Calculated properties

DFT (r2SCAN) predicts that the (100) PtSnTe surface (P213, no. 198) (top layer SnTe, then 2 Pt) has a mean tensile surface stress (τ11 + τ22)/2 of -1.1 N/m.

DFT (r2SCAN) gives the (0001) Ni2In-type GeMnNi surface (top layer half a layer of Mn, then NiGe) a mean tensile surface stress (τ11 + τ22)/2 of 1.9 N/m.

DFT (r2SCAN) gives the (100) AsZn surface (Pbca, no. 61) (top layer As, then Zn) a mean tensile surface stress (τ11 + τ22)/2 of 0.9 N/m.

DFT (r2SCAN) predicts that the (112) AgGe2PdSr surface (I-4m2, no. 119) (top layer Ge, then SrPdAg) has a mean tensile surface stress (τ11 + τ22)/2 of 0.4 N/m.